Calculated properties

1. bare (110) face of tungsten, isopropoxodimethylaluminium adsorbed on a full inhibitor layer of acetic acid (bound by AcOH → C2H3O2* + ½ H2; 7.4 per nm²), 1.48 nm² supercell, gas pressure 10 Pa: transition-state theory on rev-vdW-DF2//r2SCAN+rVV10 (remark: not checked against measurements; with estimated vibrations) log10 of the equilibrium fractional coverage by the intact molecule, ignoring reactions (250 °C) -3.4
2. Cu₃Ba₂P₄ in Ibam, #72, r2SCAN-optimized geometry with lattice parameters c < a < b: PBEsol + Boltzmann transport with a constant mean free path (remark: the same calculation in r2SCAN missed its lab check) ordinary weak-field Hall coefficient at 295 K (negative if electron-like) (field along a) 9.10 ×10⁻¹⁰ m³/C, ordinary weak-field Hall coefficient at 295 K (negative if electron-like) (field along b) 8.34 ×10⁻¹⁰ m³/C, ordinary weak-field Hall coefficient at 295 K (negative if electron-like) (field along c) 10.5 ×10⁻¹⁰ m³/C, ordinary weak-field Hall coefficient at 295 K (negative if electron-like) (averaged over directions) 9.32 ×10⁻¹⁰ m³/C
3. gas-phase reaction TaHCl4 → TaCl4 + H: a collision-limit estimate on ωB97M-V//PBE0-D3(BJ) (remark: not checked against measurements) log10 of an upper bound on the high-pressure rate constant in s⁻¹ (200 °C) -9.5, log10 of an upper bound on the high-pressure rate constant in s⁻¹ (300 °C) -5.0, log10 of an upper bound on the high-pressure rate constant in s⁻¹ (400 °C) -1.8
4. In- and Nb-codoped o-HfO₂ (Pca2₁), In at 3.12% and Nb at 3.12% of the cation sublattice, zero stress, single Hf₃₀InNbO₆₄ SQS, single domain, axis 1 ∥ long axis, axis 3 ∥ P (fluorite reference): r2SCAN+rVV10 (remark: not checked against measurements) elastic constant C44 97 GPa, elastic constant C55 97 GPa, elastic constant C66 139 GPa
5. Si-doped antipolar orthorhombic Pbca Hf₀.₅Zr₀.₅O₂ with 6.25% of the cation sites occupied by Si, on a (111) polar-phase template at -2% epitaxial strain, in its own energetically favored orientation, one Hf₁₅Zr₁₅Si₂O₆₄ quasirandom configuration: PBEsol (remark: not checked against measurements) shortest edge of the pseudocubic cell 4.964 Å, middle edge of the pseudocubic cell 5.024 Å, longest edge of the pseudocubic cell 5.174 Å
6. gas-phase reaction HfF4(AsH3) → HfF4 + AsH3: a collision-limit estimate on ωB97M-V//PBE0-D3(BJ) (remark: not checked against measurements; at the collision or kT/h limit) log10 of an upper bound on the high-pressure rate constant in s⁻¹ (200 °C) 13.0
7. Na–Xe pair (neutral atoms, isolated), lowest-energy spin-unrestricted solution found: scalar-relativistic r2SCAN net number of unpaired spins (2.2 Å apart) 1, net number of unpaired spins (2.4 Å apart) 1, net number of unpaired spins (2.6 Å apart) 1, net number of unpaired spins (2.8 Å apart) 1, net number of unpaired spins (3 Å apart) 1, net number of unpaired spins (3.25 Å apart) 1
8. the reaction HCOOH* → HCOO* + H* on Mo(110) precovered with 2.7 CH2CHCH2 per nm², 1.12 nm² cell: harmonic transition-state theory on optB88-vdW//rev-vdW-DF2 (remark: the same calculation in rev-vdW-DF2 missed its lab check on clean surfaces' barriers; the barrier may be too high, as the path starts above the reactants' lowest state) log10 of the forward rate constant in s⁻¹ (200 °C) 9.1, log10 of the forward rate constant in s⁻¹ (300 °C) 10.0, log10 of the forward rate constant in s⁻¹ (400 °C) 10.6, log10 of the backward rate constant in s⁻¹ (300 °C, per site at unit coverages) -3.2
9. reaction Ti(N(CH3)2)2(NH2)Cl* → Ti(N(CH3)2)2(HCl)(NH)* on N/Ti-terminated TiN(100): optB88-vdW//rev-vdW-DF2 (remark: the same calculation in rev-vdW-DF2 missed its lab check) activation barrier from the adsorbed reactant 2.55 eV
10. amorphous InGaZnO4 of low density (4.75 g/cm³), O atom (bonded to 1 In, 1 Ga and 1 Zn; 3.16 Å from the defect) at interstitial H (charge -1; as a hydroxyl; nearest metals Ga at 2.4 Å, In at 2.5 Å, Zn at 2.7 Å, In at 2.9 Å and In at 3.0 Å): r2SCAN (remark: not checked against measurements; a learned potential made the glass; metals trap two of the electrons, and in HSE06 such forms are almost never as stable as charge +1; without the cell's charged background, about 0.2 eV higher per unit of positive charge; with the core hole its sign may differ) initial-state O 1s binding-energy shift (relative to its element's mean in the defect-free film) -0.15 eV, initial-state O 1s binding-energy shift (relative to the same atom without the defect) 0.20 eV
11. O-vacancy defect in an a-In-Ga-O film composition of In:Ga = 3:1 (atomic), independent structural model 7 with 180 atoms: HSE06 (relaxed in HSE06) + transition-state theory with r2SCAN prefactors (remark: a learned potential made the glass; not checked against measurements) log10 of the defect's diffusivity in cm²/s (charge +2, at 100 °C) -24.1, log10 of the defect's diffusivity in cm²/s (charge +2, at 200 °C) -19.7, log10 of the defect's diffusivity in cm²/s (charge +2, at 300 °C) -16.9, log10 of the defect's diffusivity in cm²/s (charge +2, at 400 °C) -14.8
12. free-standing 2H-WS₂ monolayer with Ga at the S site: r2SCAN+rVV10 (remark: such values missed their lab check) transition level above valence band (-1/-2) 2.53 eV, transition level below conduction band (-1/-2) -0.55 eV, transition level relative to the vacuum level (-1/-2) -3.42 eV
13. HfF₄ surface with (100) orientation, reaction Hf(SCH3)* + F* + CH3SH(g) → Hf(SCH3)2* + HF(g) at a top Hf atom (originally bonded to 6 F), A = 1.52 nm² per surface cell: rev-vdW-DF2//r2SCAN+rVV10 (remark: not checked against measurements; a state may be metastable) reaction energy of the ligand's uptake 0.80 eV
14. hydroxylated α-cristobalite SiO₂(101) (4.9 single silanols/nm²) after adsorption of 3.7 HF/nm², reaction HF(g) → HF(surface, split or whole), A = 1.63 nm² per surface cell: r2SCAN+rVV10 (remark: not checked against measurements) mean reaction energy (from zero up to this coverage) -0.94 eV, mean reaction energy (from 2.5 per nm² up to this coverage) -0.67 eV
15. the second transition state in the aqueous cleavage of the Ge-Si bond of Ge(SiH3)F2-SiH3 (a cluster model of SiGe) by F⁻, 3 further explicit waters, etchant at 1 mol/L, associative path; at this point: Ge-O forms: ωB97M-V/SMD//B3LYP-D4 Ge-Si Wiberg bond order (bond to the leaving group) 0.89, intrinsic atomic orbital charge on the central Ge 1.06 e, intrinsic atomic orbital charge on the leaving Si 0.37 e, Ge-O Wiberg bond order (forming bond) 0.11
16. transformation of SiF₃(NH₂) plus H₂O into NH₃ plus SiF₃(OH) under aqueous conditions, solutes in molecular (undissociated) form, 1 M in pure water, implicit solvation only: r2SCAN-D4/SMD//B3LYP-D4 (remark: checked against only a few measurements) Gibbs energy of reaction at 25 °C -34.6 kJ/mol
17. CH₃CH(CH₃)NC(CH₃)N* on Al/Ni-terminated NiAl(110): rev-vdW-DF2 net Bader charge on the adsorbate -1.40 e, work function change on adsorption (one adsorbate per 0.94 nm²) -1.10 eV, highest harmonic wavenumber of the adsorbate 3040 cm-1
18. cubic boron monophosphide, As substitutional on B (As(B)), zero net charge: HSE06 (remark: rough, as its electronic state depends on the k-points) distance from As to P (the 4 nearest P) 2.27 Å
19. Co(0001) at zero adsorbate coverage, etch step HBr(g) → Br (on 3 Co) + H (on 3 Co) (HBr breaking its H-Br bond), A = 0.84 nm² per surface cell: r2SCAN+rVV10 zero-point correction to the reaction energy (from the separated reactants to the product) 0.05 eV
20. perovskite CaTiO₃ with 1 N and 1 F both substituting for O per 8 formula units, stress-free P1 cell, most stable ordering found, pseudocubic frame with a ≤ b ≤ c, single-domain state at 0 K, strain held fixed: LDA (remark: the same calculation in r2SCAN+rVV10 missed its lab check; functionals disagree on how polar it is; r2SCAN+rVV10 overestimates undoped CaTiO3's permittivity) mean static permittivity 202, static permittivity along a 92.9, static permittivity along b 116, static permittivity along c 396
21. the aqueous cleavage of the Sc-O bond of Sc(OH)2(H2O)-OSc(OH)2(H2O) (a cluster model of Sc2O3) by F⁻, 3 further explicit waters, etchant at 1 mol/L, a path on which the metal first binds the new group: PBE0-D3(BJ)/SMD//B3LYP-D4 (remark: this method missed its lab check; includes the metal's uptake of water; the metal may hold too few waters; forms with a further bridge, which can be much lower, were left out) Gibbs energy of the reactant complex relative to the separated reactants (25 °C) -32.3 kJ/mol, Gibbs energy of the first transition state relative to the separated reactants (Sc-F forms, 25 °C) 1.2 kJ/mol, Gibbs energy of the intermediate relative to the separated reactants (with the bond whole and a new group other than water on the metal, 25 °C) -63.4 kJ/mol, Gibbs energy of the second transition state relative to the separated reactants (Sc-O breaks, 25 °C) -24.3 kJ/mol, Gibbs energy of the product complex relative to the separated reactants (25 °C) -29.4 kJ/mol
22. C54-titanium disilicide, axes labelled so that c > b > a: HSE06 (remark: not checked against measurements) ballistic conductance per area (across the (111) plane) 0.619 ×10¹⁵ S/m², ballistic conductance per area (mean over all planes) 0.602 ×10¹⁵ S/m²
23. CHC on Co/Si-terminated CoSi(100) with 12.8 preadsorbed Si atoms per nm², lateral cell area: 1.17 nm²: optB88-vdW//rev-vdW-DF2 (remark: the same calculation in rev-vdW-DF2 missed its lab check on clean surfaces) formation energy (against CH4(g) and H2(g)) 3.27 eV, change in adsorption energy from the clean surface (positive if weaker) 0.05 eV
24. As–Kr pair (neutral atoms, isolated), most stable electronic state found: scalar-relativistic r2SCAN highest occupied orbital energy (3.5 Å apart) -6.10 eV, highest occupied orbital energy (3.75 Å apart) -6.20 eV